Computed values

r2SCAN shifted to the HSE06 gap predicts that Na4Li2SnO5 (I4mm) has a long-wavelength index of refraction of 1.71, a high-frequency relative permittivity of 2.91, a n at 589 nm of 1.74, an optical birefringence (λ → ∞) of 0.031, a birefringence (λ = 589 nm) of 0.036 and an Abbe coefficient of 30.

r2SCAN+U shifted to the HSE06 gap predicts that gamma-cobalt metavanadate (P-1) has a long-wavelength index of refraction of 2.42, a high-frequency relative permittivity of 5.85, a n at 589 nm of 2.59, an optical birefringence (λ → ∞) of 0.172, a birefringence (λ = 589 nm) of 0.229 and an Abbe coefficient of 9.4.

r2SCAN+rVV10 shifted to the HSE06 gap predicts that Ag6TaVSe8 (P-4m2) has a long-wavelength index of refraction of 2.49, a high-frequency relative permittivity of 6.22, a n at 589 nm of 2.92, an optical birefringence (λ → ∞) of 0.000, a birefringence (λ = 589 nm) of 0.037 and an absorption threshold for vertical transitions at α = 1 μm⁻¹ of 1.95 eV.

r2SCAN shifted to the HSE06 gap gives ZnMnSe2 (R3m) a long-wavelength index of refraction of 2.43, a high-frequency relative permittivity of 5.91, a n at 589 nm of 2.60, an optical birefringence (λ → ∞) of 0.032, a birefringence (λ = 589 nm) of 0.043 and an absorption threshold for vertical transitions at α = 1 μm⁻¹ of 2.69 eV.

r2SCAN shifted to the HSE06 gap predicts that Ac2H2TeS (P-3m1) has a long-wavelength index of refraction of 2.56, a high-frequency relative permittivity of 6.54, a n at 589 nm of 2.72, an optical birefringence (λ → ∞) of 0.022, a birefringence (λ = 589 nm) of 0.027 and an Abbe coefficient of 12.

r2SCAN shifted to the HSE06 gap predicts that TlHgZrF7 (Cmcm) has a long-wavelength index of refraction of 1.64, a high-frequency relative permittivity of 2.70, a n at 589 nm of 1.66, an optical birefringence (λ → ∞) of 0.018, a birefringence (λ = 589 nm) of 0.021 and an Abbe coefficient of 45.

r2SCAN shifted to the HSE06 gap predicts that AgRhF6 (P-1) has a long-wavelength index of refraction of 2.83, a high-frequency relative permittivity of 8.02, a n at 589 nm of 1.84, an optical birefringence (λ → ∞) of 0.858, a birefringence (λ = 589 nm) of 0.922 and an absorption threshold for vertical transitions at α = 1 μm⁻¹ of 1.58 eV.

r2SCAN+rVV10 shifted to the HSE06 gap predicts that C4H10O6Zn (zinc(II) acetate dihydrate) (C2/c) has a long-wavelength index of refraction of 1.56, a high-frequency relative permittivity of 2.43, a n at 589 nm of 1.57, an optical birefringence (λ → ∞) of 0.135, a birefringence (λ = 589 nm) of 0.141 and an Abbe coefficient of 66.

r2SCAN+rVV10 shifted to the HSE06 gap gives Hg3HfSe2Cl6 (P21/c) a long-wavelength index of refraction of 2.18, a high-frequency relative permittivity of 4.77, a n at 589 nm of 2.28, an optical birefringence (λ → ∞) of 0.112, a birefringence (λ = 589 nm) of 0.133 and an Abbe coefficient of 17.

r2SCAN shifted to the HSE06 gap+SOC predicts that CsRb3K2I6 (C2/m) has a long-wavelength index of refraction of 1.71, a high-frequency relative permittivity of 2.91, a n at 589 nm of 1.75, an optical birefringence (λ → ∞) of 0.001, a birefringence (λ = 589 nm) of 0.002 and an Abbe coefficient of 26.

r2SCAN+rVV10 shifted to the HSE06 gap predicts that UOICl (R3m) has a long-wavelength index of refraction of 2.30, a high-frequency relative permittivity of 5.27, a n at 589 nm of 2.69, an optical birefringence (λ → ∞) of 0.209, a birefringence (λ = 589 nm) of 0.492 and an absorption threshold for vertical transitions at α = 1 μm⁻¹ of 2.01 eV.

r2SCAN+rVV10 shifted to the HSE06 gap predicts that Tl5LaCl8 (I-4) has a long-wavelength index of refraction of 2.08, a high-frequency relative permittivity of 4.33, a n at 589 nm of 2.15, an optical birefringence (λ → ∞) of 0.002, a birefringence (λ = 589 nm) of 0.002 and an Abbe coefficient of 22.

r2SCAN+rVV10 shifted to the HSE06 gap gives Ag2Bi2US6 (C2/m) a long-wavelength index of refraction of 3.09, a high-frequency relative permittivity of 9.54, a n at 589 nm of 3.47, an optical birefringence (λ → ∞) of 0.440, a birefringence (λ = 589 nm) of 0.741 and an absorption threshold for vertical transitions at α = 1 μm⁻¹ of 1.89 eV.

r2SCAN+U shifted to the HSE06 gap predicts that K3Zn2FeF9 (C2/m) has a long-wavelength index of refraction of 1.50, a high-frequency relative permittivity of 2.25, a n at 589 nm of 1.51, an optical birefringence (λ → ∞) of 0.004, a birefringence (λ = 589 nm) of 0.004 and an Abbe coefficient of 75.

r2SCAN shifted to the HSE06 gap predicts that Li4PtSiO6 (C2) has a long-wavelength index of refraction of 2.01, a high-frequency relative permittivity of 4.04, a n at 589 nm of 2.06, an optical birefringence (λ → ∞) of 0.175, a birefringence (λ = 589 nm) of 0.200 and an Abbe coefficient of 28.

r2SCAN+rVV10 shifted to the HSE06 gap predicts that LuSeCl (Pmmn) has a long-wavelength index of refraction of 2.20, a high-frequency relative permittivity of 4.86, a n at 589 nm of 2.31, an optical birefringence (λ → ∞) of 0.241, a birefringence (λ = 589 nm) of 0.310 and an Abbe coefficient of 16.